ordered PbSi<sub>1.5</sub>Ge<sub>2.5</sub> (Imm2, orthorhombic) by r2SCAN → electronic density of states near the Fermi level (within about 0.4 eV) 0.064 states/eV per atom